## α-cristobalite SiO2(101) with 4.9 single silanols per nm², reaction O-WCl4* + AlEt3 → O-WEtCl3* + AlEt2Cl (ligand swap with a co-reactant; following O-H* + WCl5 → O-WCl4* + HCl; the grafted W is bonded to one O and one OH of the surface), 1.63 nm² cell
transition-state theory on rev-vdW-DF2//r²SCAN+rVV10 results
remark: not checked against measurements; a lower path may exist; the products lie above the transition state
log k (base 10, s⁻¹) referenced to the adsorbed state, T = 100 °C: 10.0
log k (base 10, s⁻¹) referenced to the adsorbed state, T = 200 °C: 10.4
log k (base 10, s⁻¹) referenced to the adsorbed state, T = 300 °C: 10.7
log k (base 10, s⁻¹) referenced to the adsorbed state, T = 400 °C: 10.9

## (0001) face of beta-Si3N4 carrying 6.0 NH2 and 6.0 NH groups per square nanometer, etch step (*N)SnF3 + HF(g) → *NH + SnF4(g) (HF breaking the last Sn-N back bond; once the site has reacted with 2 HF; Sn in place of the reacting Si atom; the site also has a dative bond to *NH; the site also has a dative bond to *NH2), 1.50 nm² cell
transition-state theory on RPBE//r²SCAN+rVV10 results
remark: r2SCAN+rVV10 missed its lab check on barriers
decadic logarithm of the barrier-crossing rate constant in s⁻¹ from the adsorbed state at 25 °C: -10.2
decadic logarithm of the barrier-crossing rate constant in s⁻¹ from the adsorbed state at 250 °C: -0.4
decadic logarithm of the barrier-crossing rate constant in s⁻¹ from the adsorbed state at 600 °C: 4.9

## hydroxylated α-phase Al2O3(0001) at 15.3 bridging OH per nm², reaction O-H* + SnMe4 → O-SnMe3* + CH4 (first ligand exchange), 1.37 nm² cell
transition-state theory on rev-vdW-DF2//r²SCAN+rVV10 results
remark: r2SCAN+rVV10 missed its lab check on barriers
decadic logarithm of the unimolecular rate constant (s⁻¹) for reaction of the adsorbed complex at 100 °C: -9.5
decadic logarithm of the unimolecular rate constant (s⁻¹) for reaction of the adsorbed complex at 200 °C: -4.8
decadic logarithm of the unimolecular rate constant (s⁻¹) for reaction of the adsorbed complex at 300 °C: -1.8
decadic logarithm of the unimolecular rate constant (s⁻¹) for reaction of the adsorbed complex at 400 °C: 0.4

## dimerized Ge(100)-(2×1), θ(H) = 1 ML, one H on every dimer atom, reaction Ge-H* + GaMe3 → Ge-Me* + GaHMe2 (ligand's swap with surface hydrogen), 1.28 nm² cell
transition-state theory on rev-vdW-DF2//r²SCAN+rVV10 results
remark: not checked against measurements
log k (base 10, s⁻¹) referenced to the adsorbed state, T = 300 °C: 2.4
log k (base 10, s⁻¹) referenced to the adsorbed state, T = 400 °C: 3.8

## Si0.5Ge0.5(100) surface with OH on the Si atom and H on the Ge atom of every dimer, on alternating sides of the dimer row, etch step (*GeH)(*Si)2Si(OH) + HF(g) + H2O(g) → (*Si)2SiF(OH) + *GeH2 + H2O(g) (HF breaking the Si-Ge dimer bond, with H2O as the proton's relay), at the Si that starts bonded to O at 1.66, Si at 2.35, Si at 2.36 and Ge at 2.47 Å, whose 2.47 Å bond breaks, 1.22 nm² cell
transition-state theory on rev-vdW-DF2//r²SCAN+rVV10 results
remark: r2SCAN+rVV10 missed its lab check on barriers; one random arrangement of the alloy
decadic logarithm of the barrier-crossing rate constant in s⁻¹ from the adsorbed state at 25 °C: -1.7
decadic logarithm of the barrier-crossing rate constant in s⁻¹ from the adsorbed state at 250 °C: 3.6
decadic logarithm of the barrier-crossing rate constant in s⁻¹ from the adsorbed state at 600 °C: 6.3

## otherwise hydrogen-covered silicon (001)-(2×1) surface with SB steps in the nonrebonded configuration, reaction BH2* + H* → BH* + H2(g) (elimination from an adsorbed fragment; the group's H leaves with the other site's H) at two neighbouring atoms of a step's edge (Si-BH2 and Si-H), 4.73 nm² cell
transition-state theory on rev-vdW-DF2//r²SCAN+rVV10 results
remark: not checked against measurements; a spin crossing wasn't calculated
log₁₀ of the first-order rate constant for barrier crossing at 400 °C, in s⁻¹: -4.1
log₁₀ of the first-order rate constant for barrier crossing at 600 °C, in s⁻¹: -0.2
log₁₀ of the first-order rate constant for barrier crossing at 800 °C, in s⁻¹: 2.4
log₁₀ of the first-order rate constant for barrier crossing at 1000 °C, in s⁻¹: 4.1